G0W0@ωB97X-D3(BJ)//ωB97X-D3(BJ) run on gaseous WOCl4(SMe2), name: tetrachloro(dimethyl sulfide)oxotungsten (remark: not checked against measurements) finished: negative of the energy of occupied level 1 relative to vacuum, counted from the highest, degenerate levels grouped = 10.0 eV, negative of the energy of occupied level 2 relative to vacuum, counted from the highest, degenerate levels grouped = 10.7 eV, negative of the energy of occupied level 3 relative to vacuum, counted from the highest, degenerate levels grouped = 11.4 eV, negative of the energy of occupied level 4 relative to vacuum, counted from the highest, degenerate levels grouped = 11.5 eV, negative of the energy of occupied level 5 relative to vacuum, counted from the highest, degenerate levels grouped = 11.6 eV, negative of the energy of occupied level 6 relative to vacuum, counted from the highest, degenerate levels grouped = 11.9 eV
RPBE//rev-vdW-DF2 run on cyclo[CCCH2CHCHCHCHCH]* on Al/Cu-terminated θ CuAl2 (101) (remark: the same calculation in rev-vdW-DF2 missed its lab check) finished: E_f (vs. CH4(g), H2(g)) = 11.54 eV
r2SCAN+rVV10 run on clean Ru(0001), band of the C-H stretch of CH bonded to two C and Ru (the higher in wavenumber of 2 such; one mode per cell) at the reacting site after the step Cu(acac)2 → Cu(acac)* + acac*, 1.0 nm² surface cell (remark: not checked against measurements; the product may have lower forms) finished: IR band intensity per simulation cell (electric field along the surface normal) = 2.2 km/mol
DD-RSH-CAM run on HfO4Zr (space group P-1), Mn(Hf), alloy with ordered site occupancies (remark: this method missed its lab check on levels) finished: zero-phonon line energy E_ZPL for capture of an electron by the defect with charge -1 = 3.54 eV, reorganization energy for electron capture by the q = -1 defect = 1.69 eV, ⟨ħω⟩ (e⁻ capture, initial q = -1) = 74 meV, lower bound on the Huang–Rhys factor S for electron capture in charge state -1 = 22.8, classical CC-diagram barrier to nonradiative electron trapping by a defect of charge -1 = 0.51 eV, photoluminescence peak energy for radiative recombination of a conduction-band electron with the defect in charge state -1 = 1.85 eV
r2SCAN+rVV10 run on α-cristobalite SiO2(101) slab bearing 4.9 single silanols (≡Si-OH) per square nanometer of surface, band of the Si-O stretch of OH bonded to Si (mixed with the motion of the slab's own bonds; 5 modes per cell) at the reacting site after the step O-SiMe3* + Al2Me6 → O-Al2Me5* + SiMe4 (earlier: SiMe3(NMe2) binds at O-H and loses NMe2 as HNMe2), 1.6 nm² surface cell (remark: the product may have lower forms) finished: ⟨d⟩ of the stretching bonds = 1.621 angstrom, interatomic force constant along the bond axis, from the Cartesian Hessian = 28.0 eV/Å², share of the assigned vibration in the band = 71 %
r2SCAN+rVV10//rev-vdW-DF2 run on elementary step BH3* → BH2* + H* on Br-covered Mo(321) with 7.2 preadsorbed Br atoms per nm², supercell area of 1.11 nm² (remark: the same calculation in rev-vdW-DF2 missed its lab check on clean surfaces' barriers) finished: barrier height from the adsorbed reactant to the transition state = 0.05 eV, activation energy of the reverse reaction from the separately adsorbed products = 0.64 eV, TS energy shift, covered minus clean surface, gas-referenced = 0.49 eV
r2SCAN meta-GGA run on amorphous In-Ga-Zn oxide (In:Ga:Zn = 10:1:1), O atom (bonded to 3 In and 1 Ga; 3.20 Å from the defect) at an O vacancy holding one H (charge +1; as H on metal; the missing O was bonded to 2 In and 1 Ga; nearest metals In at 1.8 Å, In at 2.2 Å, Ga at 2.8 Å, In at 3.2 Å and In at 3.6 Å) (remark: such values missed their lab check; a learned potential made the glass; the sign means little, as η is near 1) finished: C_Q(¹⁷O) = 4.36 MHz, electric-field-gradient (EFG) asymmetry η = 0.93
HSE06 on r2SCAN geometries run on a-Ga2O3, O atom (bonded to 3 Ga; 3.14 Å from the defect) at interstitial H (charge -1; as a hydroxyl; nearest metals Ga at 2.4 Å, Ga at 2.4 Å, Ga at 2.5 Å, Ga at 3.0 Å and Ga at 3.2 Å) (remark: such values missed their lab check; a learned potential made the glass; metals trap two of the electrons) finished: C_Q(¹⁷O) = 5.26 MHz